Calculated properties

Q: What does GGA-PBEsol give for an IrTa4(100) slab [I4/m] (t_film = 3.6 Å)?
A: The surface energy per unit area is 2.91 J m⁻².